hydroxylated m-HfO2(-111) with terminal and bridging OH coverages of 2.3 and 2.3 nm⁻², surface Hf atom (bonded to 6 O, and to O of the adsorbate; 1.6 Å below the adsorbate-free surface's top heavy atom) beside the adsorbed product of the step (O)2HfCl2* + H2O → (O)2HfCl(OH)* + HCl (earlier: HfCl4 binds at O-H and loses Cl as HCl, then the grafted group loses Cl as HCl to another O-H), coverage 0.76 per nm² by r²SCAN+rVV10 (remark: the product may have lower forms) -> minimum bond distance r_min(Hf–O) 2.04 Å, longest Hf–O bond length 2.31 Å, Hf–O bond length to the adsorbate 2.31 Å